Within RPBE//r2SCAN+rVV10, the reaction O-Y(MeCp)2* + O3 → O-Y(MeCp)(MeCpO3)* (oxidant's insertion; following O-H* + Y(MeCp)3 → O-Y(MeCp)2* + MeCpH; the grafted Y is bonded to one O and one OH of the surface) on hydroxylated α-cristobalite SiO2(101) with 4.9 single silanols per nm² (surface cell area 1.63 nm²) (remark: not checked against measurements; one determinant describes ozone poorly) is found to have a transition-state energy relative to the separated reactants of -0.03 eV and a reverse barrier of 0.34 eV.